| formula | space group | system | theory | remark | Tr(κ<sub>ph</sub>)/3 at room temperature from the phonon Boltzmann equation at the r2SCAN+U level, with one atomic species assigned a different mass [W/(m K)] | largest principal value of the r2SCAN+U BTE lattice thermal conductivity tensor at room temperature after mass substitution on one element [W/(m K)] | lowest directional κ<sub>L</sub> at room temperature (r2SCAN+U, phonon BTE, one element's mass altered) [W/(m K)] | ratio of highest to lowest directional lattice thermal conductivity at room temperature from the Boltzmann transport equation with r2SCAN+U and a modified atomic mass for one element | average isotopically pure lattice thermal conductivity at room temperature (BTE, r2SCAN+U, atomic mass of one element modified) [W/(m K)] | lattice thermal conductivity along the a axis at room temperature from the Boltzmann transport equation using r²SCAN+U, with the mass of one element altered [W/(m K)] |
|---|---|---|---|---|---|---|---|---|---|---|
| VGa<sub>2</sub>O<sub>4</sub> | P4<sub>1</sub>22 | temperature: 300, mass of: V, mass: 146.0 | Boltzmann equation in r2SCAN+U, with V's mass set to 146 | without scattering by spins | 26.97 | 27.22 | 26.85 | 1.01 | 27.10 | 26.85 |